BeWN₂ (beryllium tungsten nitride) in No. 186 by HSE06 hybrid DFT → volume 8.8 Å³/atom